Computed values

At the PET-OMAD-S (machine-learned potential) level, HfZrCu<sub>2</sub>Ga<sub>2</sub> in P-3m1 (remark: doubtful: the cells may differ in a second way, such as a distortion that only some of them made, so their differences needn't come from the stated change) shows an energy difference ΔE with respect to the P-6m2 arrangement having 50% dissimilar-atom pairs of -1.254 meV/atom.